In3Cd2ZnV [#12] / DFT (PBEsol) / formation energy from the elements: 0.1 eV/atom
PdRh2Sr2 [#71] / DFT-LDA (remark: doubtful: it includes the strain energy of another functional's geometry) / formation energy from the elements: -0.3 eV/atom
Cd5MgS3Te3 [#156] / MACE-MPA-0 (machine-learned potential) / formation energy from the elements: -0.6 eV/atom
Cd7STe6 [#119] / PBEsol+D3 (remark: doubtful: it includes the strain energy of another functional's geometry) / formation energy from the elements: -0.3 eV/atom
Sr3Fe2O4Br2 [I4/mmm] / DFT (PBEsol) / formation energy from the elements: -2.1 eV/atom
BaMn2NP [Cmcm] / WC (remark: not the ground state; doubtful: it includes the strain energy of another functional's geometry) / formation energy from the elements: -0.5 eV/atom
LaBi2O4Cl [P4/mmm] / SevenNet-l3i5 (machine-learned potential) / formation energy from the elements: -2.0 eV/atom
NbV4Rh [F-43m] / PET-OMat-S (machine-learned potential) / formation energy from the elements: 0.0 eV/atom
Al2Co [#225] / HSE06 hybrid DFT / formation energy from the elements: -0.1 eV/atom
NbW5Ta [#42] / GAM / formation energy from the elements: 0.0 eV/atom
InScS2 [#166] / PET-MAD-S 1.6 (machine-learned potential) / formation energy from the elements: -1.5 eV/atom
NbTaN2 [#51] / r2SCAN meta-GGA / formation energy from the elements: -1.3 eV/atom